Computed values

Task: estimate the PBEsol result for HgMn2MgSTe3 [Pm, monoclinic] (remark: not the ground state).
Answer: net magnetization 1.23 μ_B/atom

Q: What does HSE06 give for CrZnO2 [Cmmm, orthorhombic] (remark: doubtful: it includes the strain energy of another functional's geometry)?
A: The formation energy per atom is -1.57 eV atom⁻¹.